Computed values

[DFT (LDA)] Bi4 S7 Sn1 [P-3m1, trigonal], As_S center (site 2 of 4), 1 in 21 (remark: doubtful: the moment doesn't fit the electron count, so bands are partly filled on this k-mesh): calculated E_LUMO − E_HOMO = 0.000 eV
[DFT-HSE06] Nb5 P6 Ta1 [C2, monoclinic], Se_P center (site 1 of 4), 1 in 18: calculated E_LUMO − E_HOMO = 0.000 eV
[r²SCAN0] Al1 Bi1 Ca2 O6 [P2₁/c, monoclinic]: calculated E_LUMO − E_HOMO = 4.264 eV
[HISS] dinickel orthosilicate spinel, Hf_Ni center, 1 in 8: calculated E_LUMO − E_HOMO = 0.000 eV, cell spin magnetic moment = 12 μ_B, highest spin moment of any atom = 1.771 μ_B
[DFT (LDA)] Cs1 Na1 Sb1 [I4/mmm, tetragonal], Bi_Sb center, 1 in 10: calculated E_LUMO − E_HOMO = 0.000 eV
[DFT-HSE06] 2H delafossite YCuO₂, Au_Y center, 1 in 8: calculated E_LUMO − E_HOMO = 1.862 eV
[DFT-HSE06] lanthanum fluoride molybdate (LaMoO₄F) [C2/m, monoclinic], N_O center (site 1 of 3), 1 in 16: calculated E_LUMO − E_HOMO = 2.426 eV, cell spin magnetic moment = 1 μ_B, highest spin moment of any atom = 0.581 μ_B
[DFT-HSE06] Cd6 Hg1 Se1 Te6 [R3m, rhombohedral], Br_Te center (site 4 of 6), 1 in 18: calculated E_LUMO − E_HOMO = 0.000 eV
[DFT-PBEsol] Ge2 Hf1 O8 Sn1 [C2/m, monoclinic], N_O center (next to 1 Ge, 1 Hf and 1 Sn), 1 in 24: calculated E_LUMO − E_HOMO = 0.672 eV
[r²SCAN+D3(BJ)] Ga4 In2 P1 Sb5 [P3m1, trigonal], Sn_Sb center (site 2 of 5), 5% Sn: calculated E_LUMO − E_HOMO = 0.000 eV
[r²SCAN+D3(BJ)] SrCuAs [P63/mmc]: calculated E_LUMO − E_HOMO = 0.100 eV
[DFT-PBEsol] barium hexafluoroplumbate(IV) (BaPbF₆) [R-3m, rhombohedral], O_F center, 2.08% O: calculated E_LUMO − E_HOMO = 1.087 eV
[vdW-DF2] WMo3S4Se4 [Imm2], Fe substituting for Mo (next to 3 S and 3 Se), 1 in 6: calculated E_LUMO − E_HOMO = 0.035 eV
[DFT-PBEsol] As1 Ga2 In5 Sb6 [Cm, monoclinic], neutral Va_Sb center (site 1 of 6), 42-atom cell: calculated E_LUMO − E_HOMO = 0.000 eV
[TM] barium triselenide (BaSe₃) [Cmcm, orthorhombic], As_Se center (5-fold site), 1 in 24: calculated E_LUMO − E_HOMO = 0.165 eV
[DFT-HSE06] ordered Mg₀.₅Hg₀.₅O [R-3m, rhombohedral], Cu_Mg center, 1 in 13: calculated E_LUMO − E_HOMO = 2.293 eV, cell spin magnetic moment = 1 μ_B, highest spin moment of any atom = 0.793 μ_B
[PBEsol+D3(BJ)] ordered Hg₀.₂₅Zn₀.₇₅Se [P3m1, trigonal]: calculated E_LUMO − E_HOMO = 0.137 eV
[DFT-r2SCAN] Cu1 K1 Se1 [P6₃/mmc, hexagonal], P_Se center, 1 in 8: calculated E_LUMO − E_HOMO = 0.000 eV
[TM] tantalum tetratelluride (TaTe₄) [C2/c, monoclinic], Re_Ta center, 1 in 6: calculated E_LUMO − E_HOMO = 0.000 eV
[DFT-PBEsol] In5GaP5Sb [Pmm2], Se substituting for P (site 3 of 5), 1 in 20: calculated E_LUMO − E_HOMO = 0.000 eV
[r²SCAN+D3(BJ)] O1-nickel(IV) oxide, Ga_Ni center, 1 in 9: calculated E_LUMO − E_HOMO = 0.000 eV
[DFT-PBEsol] Os1 Ru1 Se4 [P2/m, monoclinic], neutral Va_Ru center, 24-atom cell: calculated E_LUMO − E_HOMO = 0.000 eV
[DFT-r2SCAN] Al1 Co1 Mn2 [F-43m, cubic], W_Co center, 12.5% W (remark: doubtful): calculated E_LUMO − E_HOMO = 0.000 eV
[DFT-HSE06] orthorhombic germanium(II) sulfide, Si_S center, 12.5% Si: calculated E_LUMO − E_HOMO = 0.000 eV
[r²SCAN+rVV10] W3MoS3Te5 [P1], Sb substituting for S (site 3 of 3), 1 in 6: calculated E_LUMO − E_HOMO = 0.000 eV
[DFT-r2SCAN] ordered GaAs₀.₅Sb₀.₅ [Pmn2₁, orthorhombic], Fe_Ga center (next to 1 As and 3 Sb), 1 in 16 (remark: doubtful: the moment doesn't fit the electron count, so bands are partly filled on this k-mesh): calculated E_LUMO − E_HOMO = 0.000 eV
[Hartree-Fock] Ge1 In2 Na2 Se6 [Cc, monoclinic], neutral Na_In center (site 2 of 2), 44-atom cell: calculated E_LUMO − E_HOMO = 6.947 eV
[r²SCAN+rVV10] Cu3 Ga4 In1 O8 [Pmm2, orthorhombic], neutral Va_O center (site 2 of 4), 32-atom cell: calculated E_LUMO − E_HOMO = 0.000 eV
[DFT-r2SCAN] Au3 Bi2 Na2 Rb1 [R-3m, rhombohedral], Sr_Rb center, 1 in 4: calculated E_LUMO − E_HOMO = 0.000 eV
[DD-RSH-CAM] zircon-type lutetium vanadate, W_Lu center, 1 in 6: calculated E_LUMO − E_HOMO = 2.724 eV, cell spin magnetic moment = 3 μ_B, highest spin moment of any atom = 1.079 μ_B
[HISS+SOC] hexagonal Ge₂Bi₂Te₅ [P-3m1, trigonal], neutral Va_Te center (next to 3 Ge), 36-atom cell: calculated E_LUMO − E_HOMO = 0.133 eV
[DFT-HSE06] As3 B2 In2 P1 [Cm, monoclinic], neutral Va_As center (next to 2 B), 32-atom cell: calculated E_LUMO − E_HOMO = 0.000 eV